According to r2SCAN+rVV10, the band of the torsion of NH2 bonded to Ga (the highest in wavenumber of 4 such; one mode per cell) on (3 NH2 + NH3)/GaN(0001) with one adsorbate atop every surface Ga (1.0 nm² surface cell) (remark: the slab has an unscreened polarization field) has a share of the named motion in the band of 76 %.

At the transition-state theory on rev-vdW-DF2//r2SCAN+rVV10 level, the reaction [C7H5O]* + HfCp(NMe2)3 → NMe2* + [C7H5O]Hf(C5H5)(NMe2)2* (HfCp(NMe2)3 = (cyclopentadienyl)tris(dimethylamido)hafnium) at a full inhibitor layer of benzaldehyde (bound by benzaldehyde → C7H5O* + ½ H2; 2.5 per nm²), less one molecule per cell, on Ru(0001) (clean surface) (1.57 nm² supercell, gas pressure 10 Pa) (remark: not checked against measurements; an unconfirmed saddle; the product can fall back, so it assumes a further step that takes 1 s; with estimated vibrations) shows a log10 of the net rate per site in s⁻¹, ignoring competing reactions (150 °C) of -11.0, a log10 of the net rate per site in s⁻¹, ignoring competing reactions (250 °C) of -10.3 and a log10 of the net rate per site in s⁻¹, ignoring competing reactions (350 °C) of -10.4.

According to HSE06 hybrid DFT, vanadium (V, which isn't a vacancy) on C's site in 3C-SiC in F-43m (with the pure elements as reservoirs) (remark: a hybrid suits this metal reservoir poorly; not checked against measurements) has a formation energy with Fermi level in mid gap of 5.58 eV, a most stable charge with Fermi level in mid gap of 2 e, a formation energy with Fermi level at valence band top (charge +3) of 2.69 eV, a formation energy with Fermi level at valence band top (charge +2) of 3.35 eV, a formation energy with Fermi level at valence band top (charge +1) of 4.60 eV and a formation energy with Fermi level at valence band top (charge 0) of 6.40 eV.

At the r2SCAN meta-GGA level, substitutional F at the O site in amorphous In2O3 (O site with original O–In bond lengths of 2.15, 2.17, 2.20 and 2.33 Å, EF at the CBM, referenced to ½F2 and ½O2) (remark: a learned potential made the glass; not checked against measurements; one site in one model) shows a formation energy (charge +1) of -1.29 eV.

According to binary-encounter-Bethe (BEB) theory on Hartree-Fock orbitals with an ωB97M-V threshold, gaseous Ni(CO)2(PH3) (name: dicarbonyl(phosphine)nickel) (remark: not checked against measurements; its ionization threshold is unsure; Hartree-Fock's electronic state may differ from DFT's) has a total electron-impact ionization cross section at 8 eV of 0.0386 Å², a total electron-impact ionization cross section at 10 eV of 0.229 Å², a total electron-impact ionization cross section at 12 eV of 0.541 Å², a total electron-impact ionization cross section at 15 eV of 1.20 Å², a total electron-impact ionization cross section at 20 eV of 3.24 Å² and a total electron-impact ionization cross section at 30 eV of 7.05 Å².

According to r2SCAN + transition-state theory with r2SCAN vibrations, ZrSi in Cmcm, no. 63 (ideal stoichiometry) (remark: this method missed its lab check on diffusion in compounds; a lower path may exist) has a Arrhenius activation energy at 300 °C of the net-transport (not tracer) diffusivity of whole formula units (along c) of 5.62 eV, a log10 of the net-transport (not tracer) diffusivity of whole formula units in cm²/s at 100 °C (along c) of -75.7, a log10 of the net-transport (not tracer) diffusivity of whole formula units in cm²/s at 300 °C (along c) of -49.3, a log10 of the net-transport (not tracer) diffusivity of whole formula units in cm²/s at 400 °C (along c) of -41.9, a prefactor of the net-transport (not tracer) diffusivity of whole formula units (along c) of 1 cm²/s and an activation volume of the net-transport (not tracer) diffusivity of whole formula units (along c) of 1.22 atomic volumes.

At the HISS level, an O vacancy with added NH near the interface of amorphous Al2O3 on amorphous InGaZnO4 (0.4 Å into the amorphous Al2O3 from interface 2) (remark: one site in one model; shallow levels aren't counted; the passivant doesn't stay bonded at the defect; includes a wider rearrangement of the stack; a charge that is stable in HSE06 wasn't tried in r2SCAN) shows a stable charge with the Fermi level at the VBM of amorphous InGaZnO4 of 4 e and a stable charge with the Fermi level at the CBM of amorphous InGaZnO4 of 0.00 e.

According to r2SCAN-D4//PBE0-D3(BJ), the gas-phase reaction SiH3(OSiMe3) → SiH2 + SiMe3(OH) (remark: not checked against measurements) has a reaction enthalpy at 298 K of 348.4 kJ/mol.

At the CCSD(T)//PBE0-D3(BJ) level, the gas-phase reaction Zn(C2H5)Br → ZnBr + C2H5 (remark: not checked against measurements) shows a reaction enthalpy at 298 K of 301.5 kJ/mol.

At the r2SCAN meta-GGA level, a pair of substitutional F and S atoms on the Cu sublattice of Cu in Fm-3m, no. 225 (cell with 108 lattice sites, actual separation 3.74 Å, nominal site separation 4.37 Å, 2 mutual host neighbours) shows a shortest S-Cu distance of 2.45 Å and a displacement of S off the lattice site of 0.14 Å.

At the ωB97X-D3(BJ) level, gaseous SbOBr2⁺ (singlet, rearranged, cation of: dibromooxoantimony) shows a zero-point energy of 0.124 eV.

At the HSE06 on r2SCAN geometries level, an H atom (neighbours Zn at 1.67 Å (which has 2 O), Zn at 1.75 Å (4 O); nearest O at 2.66 and 2.82 Å; H at 1.80 Å) at an O vacancy holding two H (charge +1; as two H on metals; the missing O was bonded to 1 Ga and 2 Zn; nearest metals Zn at 1.7 Å, Zn at 2.6 Å, Ga at 3.5 Å, Zn at 3.5 Å and Zn at 3.5 Å) in glassy InGaZnO4 (remark: a learned potential made the glass; this form is never the stable one in HSE06) shows a net s spin on the atom (in its PAW sphere) of 0.127 electrons.

At the r2SCAN+rVV10 level, hexafluorobutadiene adsorbed on α-cristobalite SiO2(101) with 4.9 single silanols per nm² (coverage 0.61 × 10¹⁴ cm⁻², molecular state) shows a shortest hydrogen bond (O-H···F, from the surface's H to the acceptor) of 2.12 Å and a largest change in C-F bond length on adsorption of 0.015 Å.

According to detailed balance with unit sticking on optB88-vdW//rev-vdW-DF2, SiI2 adsorbed on Ni/Si-terminated NiSi(010) (axes b < a < c) (remark: the same calculation in rev-vdW-DF2 missed its lab check on binding energies) has a log10 of the desorption rate constant in s⁻¹ (200 °C) of -14.1, a log10 of the desorption rate constant in s⁻¹ (300 °C) of -8.6 and a log10 of the desorption rate constant in s⁻¹ (400 °C) of -4.8.

According to RPBE, L12 NbZn3 in Pm-3m (remark: not checked against measurements) has a ballistic conductance per area (across the (001) plane) of 0.477 ×10¹⁵ S/m², a ballistic conductance per area (across the (110) plane) of 0.492 ×10¹⁵ S/m², a ballistic conductance per area (across the (111) plane) of 0.469 ×10¹⁵ S/m² and a ballistic conductance per area (mean over all planes) of 0.487 ×10¹⁵ S/m².

According to DFT (PBEsol), a Mo vacancy in a stack of amorphous Al2O3 between Mo(110) electrodes (electrode surface layer at interface 1, local coordination 3×Al + 10×Mo, areal concentration 8.9×10¹³ cm⁻²) (remark: one site in one model; the defect moves or rebonds away from this site; includes a wider rearrangement of the stack; not checked against measurements) has a formation energy at the electrode's Fermi level (against bcc Mo) of 1.05 eV.

At the DFT (PBEsol) level, the band of the C-H stretch of CH bonded to two C and Hf (the lower in wavenumber of 2 such; one mode per cell) at the reacting site after the step O-H* + Hf(MeCp)2Me(OMe) → O-Hf(MeCp)2(OMe)* + CH4 on hydroxylated α-Al2O3(0001) surface with 15.3 bridging OH groups per nm² (1.4 nm² surface cell) (remark: not checked against measurements; the product may have lower forms) shows an infrared intensity (per cell, field normal to the surface) of 2.7 km/mol.

At the a collision-limit estimate on CCSD(T)//PBE0-D3(BJ) level, the gas-phase reaction AsCl3 → AsCl2 + Cl (remark: not checked against measurements) shows a log10 of an upper bound on the high-pressure rate constant in s⁻¹ (200 °C) of -15.7, a log10 of an upper bound on the high-pressure rate constant in s⁻¹ (300 °C) of -10.0 and a log10 of an upper bound on the high-pressure rate constant in s⁻¹ (400 °C) of -6.0.

According to HSE06 hybrid DFT, a silicon dangling bond back-bonded to three nitrogen atoms near the interface of Si3N4 on polar GaN faces (1.0 Å into the amorphous Si3N4 from interface 2, the N face, (000-1), of GaN against Si3N4, total charge 0, reaction: Si-H + NH3 → Si-NH2 + H2) (remark: one path at one site in one model; not checked against measurements) has a forward barrier of 2.12 eV, a reverse barrier of 1.24 eV and a reaction energy (final less initial state) of 0.88 eV.

According to rev-vdW-DF2, CH3C(CH2)OH on Co(0001) has a shortest bond from adsorbate C to surface Co of 1.98 Å, a longest C-C bond length within the adsorbate of 1.50 Å and a C-O bond length within the adsorbate of 1.44 Å.

According to LAK on r2SCAN geometries, an O atom (bonded to 1 In, 1 Ga and 2 Zn at 1.90 to 2.24 Å) in In-Ga-Zn oxide (amorphous, 5:1:3 metal atomic ratio) (pristine, quenched model 4) (remark: such values missed their lab check; a learned potential made the glass) has a quadrupole coupling C_Q of ¹⁷O of 2.38 MHz.

According to RPBE//rev-vdW-DF2, CNH* dissociation into NH* and C* on W(110) has an activation barrier from the adsorbed reactant of 0.93 eV.

According to r2SCAN ΔSCF on r2SCAN+rVV10 geometries, a surface N atom (bonded to H and Si, and to Hf of the adsorbate; accepting an H bond from N; 0.1 Å above the adsorbate-free surface's top heavy atom) beside the adsorbed product of the step N-H* + HfCp(NMe2)3 → N-Hf(NMe2)3* + CpH on β-Si3N4(0001) surface with 6.0 NH2 and 6.0 NH groups per nm² (adsorbed at an areal density of 0.67/nm²) (remark: its lab check passed, but had no case like this; the product may have lower forms) has a core-level N 1s binding energy (from the vacuum level of the adsorbate-free surface, calibrated to one measured line) of 400.25 eV, a core-level N 1s binding-energy shift (relative to the substrate's own line) of -0.17 eV, an initial-state part of the N 1s shift (relative to the substrate's own line) of -0.24 eV and a final-state (screening) part of the N 1s shift (relative to the substrate's own line) of 0.07 eV.

At the HSE06 hybrid DFT level, HfO2 (polar orthorhombic, No. 29) doped with Lu and Nb on 3.12% and 3.12% of the cation sites respectively (stress-free, Hf30LuNbO64 SQS supercell, one configuration) (remark: not checked against measurements) shows a calculated band gap (counting any defect levels) of 4.75 eV.

According to ωB97M-V/SMD//B3LYP-D4, the second transition state in the aqueous cleavage of the Si-O bond of Si(CH2SiH3)(OH)2-OSiH3 (a cluster model of a low-k film or a silane's monolayer) by OH⁻ (3 further explicit waters, etchant at 1 mol/L, associative path; at this point: Si-O breaks) has a Si-O Wiberg bond order (bond to the leaving group) of 0.23, an intrinsic atomic orbital charge on the central Si of 1.78 e and an intrinsic atomic orbital charge on the leaving O of -1.06 e.

At the r2SCAN meta-GGA level, CaIr2Ge2 in I4/mmm, no. 139 (DFT-r2SCAN optimised crystal structure) shows a mean Fermi velocity of 7.35 ×10⁵ m/s.

According to r2SCAN meta-GGA, the intrinsic stacking fault on (111) in a random zinc-blende Ga0.75In0.25Sb alloy (without segregation) (remark: this method missed its lab check) has a fault energy of 42.7 mJ/m².

According to rev-vdW-DF2//r2SCAN+rVV10, the reaction Si-H* + MoCl5 → Si-MoCl4* + HCl at a full inhibitor layer of butylphosphonic acid (bound by BuPO3H2 + H* → PC4H10O3* + H2; 5.1 per nm²) on Si(100)-(2×1), with one H on each dimer atom (1.18 nm² cell) (remark: not checked against measurements; a surface atom is drawn up, over an unknown barrier; from a constrained structure, not a true saddle; its electronic state is in doubt; other bonds change too) has a transition-state energy (relative to the separated reactants) of 3.41 eV, an activation barrier (from the adsorbed state) of 3.99 eV and a shift of the transition-state energy by the inhibitor (inhibited less uninhibited surface, each at its best site) of 3.39 eV.

At the rev-vdW-DF2 level, SiH3SiH* dissociation to SiH3* and SiH* on the silicon-terminated (021) surface of C49-phase TiSi2 (a < c < b setting) (remark: this method missed its lab check) shows an activation barrier from the adsorbed reactant of 0.48 eV.

According to r2SCAN+rVV10 on rescaled rev-vdW-DF2 geometries, B_Mo defect 2.4 Å beneath the Si-terminated hexagonal MoSi2(10-11) surface (relaxed B position: off-site) (remark: the same calculation in rev-vdW-DF2 missed its lab check on pure metals; metastable, as the impurity lies lower away from the site) has a substitution energy (B taken from gaseous BH3 minus 3/2 H2, Mo returned to solid Mo) of 3.12 eV.

At the r2SCAN-D4//ωB97X-D3(BJ) level, the gas-phase dissociative electron attachment e⁻ + AlMe3(NHMe2) → AlMe3⁻ + HNMe2 (remark: not checked against measurements) shows a thermochemical threshold energy at 0 K of 1.13 eV.

At the rev-vdW-DF2 level, dissociation of adsorbed Ta(CH3)3Cl2 into Ta(CH3)3Cl* and Cl* on Al-terminated Al3Ta(110) shows a Ta-Cl distance in the transition state (breaking bond) of 3.30 Å, a magnitude of the transition state's imaginary frequency (rigid slab) of 56 cm-1, a net Bader charge on the adsorbate in the transition state of -0.84 e and a zero-point correction to the forward barrier of -0.03 eV.